Computed values

formula; symmetry; method; result
ScNiPt2; P4/mmm; r2SCAN meta-GGA; formation energy -0.94 eV per atom
Y7IrSe5; Cmc21; r2SCAN+rVV10; "mean Bader basin volume (Y) 17.3 Å³; mean Bader basin volume (Ir) 42.2 Å³; mean Bader basin volume (Se) 31.3 Å³"
ScMgCu2; P4/mmm; r2SCAN meta-GGA; "plasma frequency 5.99 eV; rms Fermi velocity 6.63 ×10⁵ m/s; resistivity times mean free path 9.40 ×10⁻¹⁶ Ω m²; lowest plasma frequency 5.83 eV; highest plasma frequency 6.29 eV; resistivity times mean free path along best axis 7.94 ×10⁻¹⁶ Ω m²"
C9H12OS5; #2; r2SCAN+rVV10; calculated least direct gap 2.32 eV
La6CaTe8; #225; r2SCAN+rVV10; "absorption of a small sphere in water (400 to 700 nm) 6.3 μm²/μm³; absorption of a small sphere in water (700 to 1350 nm) 19 μm²/μm³"
Fe2NbHf; #225; r2SCAN meta-GGA; states at the Fermi level 0.65 per eV per atom
C28H46Ni; #2; r2SCAN+rVV10; formation energy -0.11 eV per atom
LaPdSb3; Pbcm; r2SCAN+rVV10; "elastic constant (C11) 107 GPa; elastic constant (C12) 49.7 GPa; elastic constant (C13) 50.6 GPa; elastic constant (C22) 138 GPa; elastic constant (C23) 43.4 GPa; elastic constant (C33) 144 GPa"
Ga3Pt4La2P; #115; r2SCAN meta-GGA; resistivity times mean free path along worst axis 83.2 ×10⁻¹⁶ Ω m²
AlGaFe2; #139; r2SCAN meta-GGA; "plasma frequency 4.51 eV; rms Fermi velocity 5.16 ×10⁵ m/s; resistivity times mean free path 12.8 ×10⁻¹⁶ Ω m²; lowest plasma frequency 3.60 eV; highest plasma frequency 4.91 eV; resistivity times mean free path along best axis 10.7 ×10⁻¹⁶ Ω m²"
Zn3NiTa2; #194; r2SCAN meta-GGA; "interband ε2 (0.5 eV) 79; interband ε2 (0.75 eV) 61; interband ε2 (1 eV) 51; interband ε2 (1.25 eV) 36; interband ε2 (1.5 eV) 26; interband ε2 (2 eV) 18"
YLi2Rb3F9; #164; r2SCAN meta-GGA; formation energy -3.19 eV per atom
bismuth orthoarsenate; #31; r2SCAN meta-GGA; "electrons per atom (filled shells, Bi 6s) 1.9; band centre from the valence band top (filled shells, Bi 6s) -8.18 eV; electrons per atom (filled shells, Bi 6p) 1.2; band centre from the valence band top (filled shells, Bi 6p) -4.03 eV; electrons per atom (filled shells, As 4s) 0.5; band centre from the valence band top (filled shells, As 4s) -8.58 eV"
FeYSbO6; #149; r2SCAN+U; "energy above hull 80 meV/atom; density 5.41 g/cm³; formation energy with spin-orbit coupling -2.207 eV/atom"
C10H14N4O4S; Fdd2; r2SCAN+rVV10 shifted to the HSE06 gap; "onset of direct absorption at 1 per μm 4.08 eV; calculated onset above band gap 0.01 eV; onset of direct absorption at 10 per μm 4.15 eV; direct absorption at 589 nm 0.00 per μm; efficiency of an ideal solar cell 0.5 μm thick by direct absorption 0.0 %"
Ge2Sb2Se5; #164; r2SCAN+rVV10; "elastic constant (C11) 103 GPa; elastic constant (C12) 25.5 GPa; elastic constant (C13) 22.7 GPa; elastic constant (C33) 49.8 GPa; elastic constant (C44) 25.1 GPa; elastic constant (C14) -10.7 GPa"
WTa12O33; #5; r2SCAN meta-GGA; "elastic constant (C44) 55.6 GPa; elastic constant (C55) 99.2 GPa; elastic constant (C66) 52.4 GPa; elastic constant (C15) -54.6 GPa; elastic constant (C25) -3.6 GPa; elastic constant (C35) 60.5 GPa"
RhNi2Cu3O6; #12; r2SCAN+U; "field gradient Vzz (Ni) 0.55 ×10²¹ V/m²; field gradient's asymmetry (Ni) 0.14; quadrupole coupling size (Ni) 2.16 MHz; highest NQR line (Ni) 1.08 MHz; field gradient Vzz (Rh) -4.63 ×10²¹ V/m²; field gradient's asymmetry (Rh) 0.32"
Zn2Rh2B; #127; r2SCAN meta-GGA; "field gradient Vzz (Rh) 10.8 ×10²¹ V/m²; field gradient's asymmetry (Rh) 0.38; field gradient Vzz (Zn) -7.39 ×10²¹ V/m²; field gradient's asymmetry (Zn) 0.95; quadrupole coupling size (Zn) 21.8 MHz; highest NQR line (Zn) 5.81 MHz"
TiFeNaS3; #11; r2SCAN meta-GGA; "electrons per atom (filled shells, Fe 3d) 6.5; band centre from the valence band top (filled shells, Fe 3d) -3.00 eV; electrons per atom (filled shells, Ti 3d) 2.7; band centre from the valence band top (filled shells, Ti 3d) -2.72 eV; electrons per atom (filled shells, S 3p) 4.8; band centre from the valence band top (filled shells, S 3p) -3.59 eV"
Bi2PdFeTi2; #122; r2SCAN meta-GGA; bulk modulus 92 GPa
RuLaSr2O6; #14; r2SCAN meta-GGA; "elastic constant (C44) 53.0 GPa; elastic constant (C55) 41.3 GPa; elastic constant (C66) 72.4 GPa; elastic constant (C15) -4.7 GPa; elastic constant (C25) 11.6 GPa; elastic constant (C35) -10.8 GPa"
Ti4InGeC2; P-6m2; r2SCAN meta-GGA; resistivity times mean free path along worst axis 30.9 ×10⁻¹⁶ Ω m²
InLaGe2; #123; r2SCAN meta-GGA; "mean Bader charge (La) 1.35 e; mean Bader charge (In) 0.02 e; mean Bader charge (Ge) -0.68 e"